S dopant occupying Si site 2 in the amorphous Ti0.50Si0.50 contact film on Si (wide sample 8, neighboring atoms: 5 Ti and 1 Si) by r2SCAN (VASP, relaxed, force limit: 0.01) → segregation energy with respect to a bulk site -3.21 eV, ΔΦBn 0.0097 eV, excess volume introduced by the dopant 1.88 Å3
In for Si in plane 3 (site 1, with 2 Ge and 2 Si as neighbours) at a contact of amorphous Ti0.50(Si,Ge)0.50 on Si0.5Ge0.5, wide sample 9 by PET-MAD (a learned potential, unrelaxed) → segregation energy with respect to a bulk site 0.162 eV